Computed values

crystal & space group & case & functional & remark & result \\
\hline
beta-Ga2O3 & C2/m & F on O's site next to Li on Ga's site, charge +1, spin 1, on the Ga site with 4 O at a mean 1.84 Å and the O site with 3 Ga at a mean 1.91 Å, about Cs symmetry, nucleus: Ga with 4 O at 1.83 to 1.86 Å, 3.27 Å from the atom with the most spin & HSE06 hybrid DFT & the sign means little, as η is near 1 & quadrupole coupling eQVzz/h of ⁶⁹Ga -16.4 MHz; field-gradient asymmetry η 0.95 \\
tetragonal O$_3$SrTi & - & substitutional ruthenium on the titanium site, charge 0, spin 1, about C1 symmetry, nucleus: O with 1 Ti at 1.89 Å, 1 Ru at 2.00 Å and 3 Sr at 2.68 to 2.78 Å, 2.0 Å from the atom with the most spin & HSE06 hybrid DFT & some of the distortion may be the host's own & principal ¹⁷O hyperfine value (smallest in size) 2.55 MHz; principal ¹⁷O hyperfine value (middle in size) 3.86 MHz; principal ¹⁷O hyperfine value (largest in size) -5.41 MHz; core-polarization part of the isotropic ¹⁷O hyperfine coupling 1.51 MHz \\
surface step chd* → cyclo[CH$_2$CHCHCHCHCH]* + H* on the Mo(110) surface carrying 3.6 preadsorbed N(CH$_3$)$_2$ per nm² & - & 1.12 nm² cell, chd: 1,3-cyclohexadiene & RPBE//rev-vdW-DF2 & the layer rearranges into a higher form than its reference, and a lower one may exist & energy of the transition state less that on the clean surface, both relative to the gas 2.37 eV \\
TiN(111), with a full layer of O in the places of the next N & - & recoil ejection of N from the surface, kick along the outward normal to the N atom, which has 6 N-Ti bonds to the surface and lies 2.18 Å below the highest atom, 0.93 nm² cell at 0 K & r2SCAN molecular dynamics & not checked against measurements; it probably has to squeeze past another atom; from the kinematics of one elastic head-on hit from behind, so not a sputtering threshold & minimum He ion energy to give the threshold recoil 25.8 eV; minimum Ne ion energy to give the threshold recoil 18.4 eV; minimum Ar ion energy to give the threshold recoil 23.2 eV; minimum Kr ion energy to give the threshold recoil 36.3 eV; minimum Xe ion energy to give the threshold recoil 51.2 eV; minimum electron energy to give the threshold recoil 103 keV \\
HfO2 & Pca21 & Sr on Hf's site next to Ta on Hf's site, charge -2, spin 1/2, about C1 symmetry, nucleus: Hf with 7 O at 2.04 to 2.24 Å, 3.44 Å from the atom with the most spin & r2SCAN on HSE06 geometries & the electron may be partly the host's own & net spin on the atom (in its Voronoi cell) 0.009 electrons \\
amorphous In-Ga-Zn oxide (In:Ga:Zn = 1:1:2) & - & O atom (bonded to 1 In and 2 Ga; 3.76 Å from the defect) at interstitial H (charge -1; as H on metal; nearest metals Zn at 1.7 Å, Ga at 1.7 Å, Zn at 2.6 Å, Ga at 3.2 Å and In at 3.3 Å) & LAK on r2SCAN geometries & such values missed their lab check; a learned potential made the glass; usually not the lowest form at this charge; includes a lasting rearrangement of the glass & quadrupole coupling C_Q of ¹⁷O 5.03 MHz \\
near-interface C_O in a-SiO$_2$/a-InGaZnO$_4$ (model 2) & - & at a depth of 1.9 Å in amorphous InGaZnO$_4$ from interface 1 & TASK & one site in one model; shallow levels aren't counted; includes a wider rearrangement of the stack & stable charge across the gap of amorphous InGaZnO4 6 e \\
thermal-mode ALD W on W(110) (precursor: WO$_2$Cl$_2$, co-reactant: N$_2$H$_4$) & - & doses: 10 Pa for 2 s then 100 Pa for 10 s, with 5 s purges & a mean-field microkinetic model on RPBE//rev-vdW-DF2 (worse than guessing on published processes) & this model missed its lab check; saturation is unsure, as dense layers rebuild the surface; no growth of W; that may be false, as this functional puts deposition too far uphill & net W growth per cycle (100 °C) 0.00 atoms/nm²; net W growth per cycle (200 °C) 0.00 atoms/nm²; net W growth per cycle (300 °C) 0.00 atoms/nm²; net W growth per cycle (400 °C) 0.00 atoms/nm² \\
gaseous ZnCl(NSi2H6) & - & name: chloro(disilylamido)zinc & G0W0@ωB97X-D3(BJ)//ωB97X-D3(BJ) & not checked against measurements & binding energy of occupied level 8 (counted from the highest, with levels of like energy grouped) 13.5 eV; binding energy of occupied level 9 (counted from the highest, with levels of like energy grouped) 13.6 eV; binding energy of occupied level 10 (counted from the highest, with levels of like energy grouped) 14.3 eV; binding energy of occupied level 11 (counted from the highest, with levels of like energy grouped) 17.0 eV; binding energy of occupied level 12 (counted from the highest, with levels of like energy grouped) 18.1 eV; binding energy of occupied level 13 (counted from the highest, with levels of like energy grouped) 18.4 eV \\
a regular C-C bond with added 2 H near the interface of SiO2 on the polar faces of 4H-SiC (model 4) & - & 1.1 Å into the 4H-SiC from interface 1, the Si face, (0001), of 4H-SiC against SiO2 & HISS & one site in one model; a metastable level in HSE06; the same calculation in HSE06 missed its lab check & transition level above valence band of 4H-SiC (+1/0) 0.16 eV; transition level above valence band of 4H-SiC (-1/-2) 3.00 eV \\
HfO$_4$Si & #141 & pair made of substitutional fluorine on the oxygen site and a silicon-on-hafnium antisite, most stable geometry for each charge state & HSE06 hybrid DFT & not checked against measurements & transition level above valence band (0/-1) 5.08 eV; pressure coefficient of the transition level's height above the valence band (0/-1) 40 meV/GPa; pressure coefficient of the transition level's depth below the conduction band (0/-1) -16 meV/GPa \\
zinc-blende CdTe & F-43m & P on Te's site next to P on Te's site, charge +1, C2v symmetry, local vibrational mode: the 3rd highest of 5, shared by the defect's P and P & r2SCAN meta-GGA & - & angle of the motion from a ⟨110⟩ direction (for the other of the defect's two P) 0 degrees \\
S diffusion along the Σ7(321)[$\bar{1}$11] STGB in fcc Ir & - & - & RPBE & the same calculation in r2SCAN missed its lab check & activation energy including any defect formation (along [-111]) 2.07 eV; activation energy including any defect formation (along [1-45]) 2.36 eV; activation energy in the easiest direction minus the bulk's -0.55 eV; activation energy in the easiest direction minus the bulk's, plus the segregation energy -2.37 eV \\
amorphous form of HfOF$_2$ & - & reaction Hf(acac)3* + F* + Sn(acac)2(g) → Hf(acac)4* + SnF(acac)(g) at a top Hf atom (originally bonded to 6 F), 1.39 nm^2 surface supercell & rev-vdW-DF2//r2SCAN+rVV10 & not checked against measurements; a state may be metastable; crowded by its periodic images; one site of one small amorphous model & reaction energy of the ligand's uptake 0.59 eV \\
aqueous oxidation of the Ge-Ge bond of Ge(OGeH3)(GeH3)2-GeH3 (a cluster model of germanium under its native oxide) by H2O2 & - & one-step oxidation, [etchant] = 1 M, 3 extra explicit H2O & ωB97M-V/SMD//B3LYP-D4 & this method missed its lab check & electronic energy of the reactant complex relative to the separated reactants -46.8 kJ/mol; electronic energy of the transition state relative to the separated reactants (2 Ge-O bonds form, Ge-Ge breaks and O-O breaks) 93.2 kJ/mol; electronic energy of the product complex relative to the separated reactants -416.2 kJ/mol \\
bare rutile GeO$_2$(110) & - & ordered monolayer of the amine C6H7N (R-NH2 → RNH2*, R = phenyl), 2.8 molecules/nm², 1 per cell & rev-vdW-DF2 & not checked against measurements; sensitive to the slab's thickness & reaction energy per molecule (from the uncoated surface and the gas, negative if favourable) -1.92 eV; reaction energy per area (from the uncoated surface and the gas, negative if favourable) -5.4 eV/nm² \\
orthorhombic Hf0.5Zr0.5O2 between TiN(111) electrodes with 5.6 more O per nm² & - & N atom (bonded to 6 Ti at 2.13 to 2.17 Å; 3.0 Å from the defect's centre; 3.5 Å into the electrode from the electrode's outer plane that the polarization points away from) at an N vacancy (3.5 Å into the electrode from the electrode's outer plane that the polarization points towards) in a stack & LAK ΔSCF on r2SCAN geometries & atoms' shifts narrowly missed their lab check; one small model of the interface; the oxide has a head-to-head domain wall & core-level N 1s binding-energy shift (relative to the same atom without the defect) 0.08 eV \\
α-cristobalite SiO$_2$(101) surface with 4.9 single silanol groups per nm² & - & O atom (bonded to C and Ta; accepting an H bond from O; one of 5 alike) of intact adsorbed Ta(OMe)5, at a coverage of 0.61/nm² & r2SCAN ΔSCF on r2SCAN+rVV10 geometries & its lab check passed, but had no case like this & core-level O 1s binding energy (from the vacuum level of the adsorbate-free surface, calibrated to one measured line) 536.79 eV; core-level O 1s binding-energy shift (relative to the substrate's own line) -1.19 eV; initial-state part of the O 1s shift (relative to the substrate's own line) -0.64 eV; final-state (screening) part of the O 1s shift (relative to the substrate's own line) -0.55 eV \\
the reactant complex of the gas-phase ligand exchange Ni(tmeda)Cl2 + SiH(CH3)3 → NiH(tmeda)Cl + SiCl(CH3)3 & - & triplet; tmeda: tetramethylethylenediamine & ωB97M-V//ωB97X-D3(BJ) & not checked against measurements & enthalpy at 298 K relative to the separated reactants -28.5 kJ/mol \\
HF$_2$⁻-induced splitting of Si(OH)$_2$F-OSi(OH)$_3$ (SiO$_2$ model cluster) at its Si–O bond under aqueous conditions & - & 1 M etchant, 6 more waters treated explicitly, associative channel & ωB97M-V/SMD//B3LYP-D4 & this method missed its lab check & Gibbs energy barrier at 25 °C (largest rise from the reactants or any minimum reached first) 34.7 kJ/mol; log10 of the Eyring rate per bond in s⁻¹ (25 °C, 1 mol/L of etchant) 6.7; log10 of the second-order Eyring rate constant per bond in L mol⁻¹ s⁻¹ (25 °C, dilute limit) 7.1 \\
the reaction CH3OH* → CH3* + OH* on Ru(0001) precovered with 1.3 dmbd per nm² & - & 1.59 nm² cell, dmbd: 2,3-dimethylbutadiene & optB88-vdW//rev-vdW-DF2 & the same calculation in rev-vdW-DF2 missed its lab check on clean surfaces' barriers; only an estimate, as no saddle converged; the clean surface's cell may differ in width & energy of the transition state less that on the clean surface, both relative to the gas -0.28 eV \\
initially bare VN(100), after replacing 1.5 N per nm² by 3 Cl each & - & reaction N(surface) + 3/2 Cl2(g) → 3 Cl(surface) + 1/2 N2(g), 0.67 nm² cell & rev-vdW-DF2//r2SCAN+rVV10 & not checked against measurements; its electronic state is in doubt & mean reaction energy (from zero up to this coverage) -4.05 eV \\
the transition state of the gas-phase reaction MoH2Cp2 + SiF(OSiH3)3 → MoH2CpF + Si(OSiH3)3(cyclo[CHCHCHCHCH]) & - & singlet path; second reactant: a molecular model of a fluoride; surface modeled: silica & ωB97X-D3(BJ) & - & magnitude of the imaginary frequency 127 cm-1; total Hirshfeld charge on the first reactant's atoms 0.49 e \\
2H-MoTe$_2$:Ru (P63/mmc, [Ru] = 5.4×10²⁰ cm⁻³, 4.17% of Mo sites) & - & bulk layered, fixed cell of the undoped crystal (r2SCAN+rVV10), periodic neutral dopants, C2v site, SOC excluded & r2SCAN on r2SCAN+rVV10 geometries & not checked against measurements; another form is close in energy, and other methods may prefer it & computed mean energy of the impurity band in the gap (above the valence band edge) 0.36 eV; computed bottom of the impurity band in the gap (above the valence band edge) 0.28 eV; computed top of the impurity band in the gap (above the valence band edge) 0.41 eV; filling of the impurity band in the gap 100 %; share on Ru of the impurity band in the gap 12 %; share on Ru's neighbors of the impurity band in the gap 9 % \\